At the rev-vdW-DF2 level, subsurface B_i beneath Ni/Si-terminated NiSi(010) (axes b < a < c, 1.7 B atoms/nm², most stable site up to 2.15 Å deep) (remark: a host atom moved far off its site; metastable, as a structure with a displaced host atom lies over 1 eV lower) shows a vibrational frequency of B in the fixed host (lowest of three modes) of 491 cm⁻¹, a vibrational frequency of B in the fixed host (middle of three modes) of 540 cm⁻¹ and a vibrational frequency of B in the fixed host (highest of three modes) of 581 cm⁻¹.
At the rev-vdW-DF2 level, the transition-state structure for B diffusing into the Cu(100) slab (1.7 B atoms/nm², between its most stable site up to 2.15 Å deep and that 2.15 to 4.3 Å deep) (remark: a whole plane shifted sideways, so it may depend on the slab's size) shows a vibrational frequency of B in the fixed host (lower of two modes across the path) of 493 cm⁻¹ and a vibrational frequency of B in the fixed host (higher of two modes across the path) of 717 cm⁻¹.